Calculated properties

The initial uptake of MoCl5 after the inhibitor butanal (100 Pa; a layer with a one-molecule gap in each cell wherever it stays) on clean (110) surface of molybdenum in comparison with amorphous TiO$_{2}$ bearing 4.1 OH per square nanometer (precursor at 10 Pa) was studied in transition-state theory on r2SCAN+rVV10 (no better than guessing on published processes) (remark: this method missed its lab check on sticking probabilities; first steps on ideal surfaces, not a film's selectivity; one patch of a glass that a learned potential made; this approach missed its lab check on selectivity; uptake on Mo(110) is rough; uptake on TiO2 is rough), where its log10 of the ratio of the uptake rate on Mo(110) to that on TiO$_{2}$ at 250 °C equals 0.0 and its log10 of the ratio of the uptake rate on Mo(110) to that on TiO$_{2}$ at 400 °C equals 0.0.